crystal  symmetry  system  theory  remark  result  measured
CoAs2  Pnnm  -  PBEsol  -  density 7.657 g/cm³; nearest-neighbor distance averaged over all atoms 2.322 angstrom; cell parameter a 5.064 angstrom; lattice constant b 5.830 angstrom; lattice parameter c 3.067 angstrom; average Co-site bond length (6 nearest neighbors) 2.335 angstrom  density 7.2 g/cm³ (safflorite, orthorhombic, mineral, specific gravity)
AlBP$_2$  R3m, rhombohedral  -  PBEsol  -  calculated minimum direct band gap 1.456 eV  -
Ba$_3$O$_9$TaTi$_2$  P4/mmm, tetragonal  -3% uniaxial strain along [110]  MACE-MPA-0 (machine-learned potential)  -  strain energy E$_s$ 9.674 meV per atom; uniaxial stress (+ tensile, − compressive) -7.676 GPa  -
PdSe  P42/m  -2.4% uniaxial strain along [110]  RPBE  -  DOS near E$_F$ (about ±0.4 eV) 0.212 states/eV per atom  -
SSe$_3$W$_2$  Cm, monoclinic  +1.5% biaxial strain in the (100) plane  GFN1-xTB (tight binding)  doubtful  electron effective mass m* 0.72 m₀  -
KO$_2$SSb  P4mm, tetragonal  -  PBEsol  -  volume per atom 19.7 Å3/atom  -
CGeSiSn  P3m1, trigonal  -  r2SCAN+rVV10+SOC  -  DOS near E$_F$ (about ±0.4 eV) 0.269 states/eV per atom  -
GaIn$_2$Sb$_4$Y  Pmm2, orthorhombic  -  PBE  -  calculated band gap E$_g$ 0.00 eV  -
CrTa$_2$TiW$_2$  C2/m, monoclinic  +3.6% uniaxial strain along [100], other dimensions held  SevenNet-l3i5 (machine-learned potential)  -  strain energy E$_s$ 19.43 meV per atom; uniaxial stress (+ tensile, − compressive) 10.31 GPa  -
Al$_3$As$_7$Ga$_4$  Cm, monoclinic  Cm order with 43% unlike pairs  MACE-MPA-0 (machine-learned potential)  -  E$_{rel}$ (reference: Cm ordering, 48% unlike pairs) 0.206 meV per atom  -
Al$_3$Cu$_3$Ir$_2$  C2/m, monoclinic  -  r2SCAN  -  volume per atom 13.1 Å3/atom  -
germanium disulphide  I$\bar{4}$2d, tetragonal  +1% uniaxial strain along [110]  PBE  -  strain energy E$_s$ 0.083 meV per atom; uniaxial stress (+ tensile, − compressive) 0.193 GPa  -